Calculated properties

- clean Mo(110), surface Mo atom (bonded to 10 Mo, and to Si of the adsorbate; 0.1 Å above the adsorbate-free surface's top heavy atom; one of 2 alike) beside reacted SiH2I2 (split into Si (on Mo), 2 × H (on Mo) and 2 × I (on Mo)), coverage 0.89 per nm²: r2SCAN ΔSCF on r2SCAN+rVV10 geometries (remark: its lab check passed, but had no case like this; other products may be lower) core-level Mo 3d5/2 binding energy (from the Fermi level, calibrated to one measured line) 227.83 eV, core-level Mo 3d5/2 binding-energy shift (relative to the substrate's own line) -0.07 eV, initial-state part of the Mo 3d5/2 shift (relative to the substrate's own line) 0.06 eV, final-state (screening) part of the Mo 3d5/2 shift (relative to the substrate's own line) -0.13 eV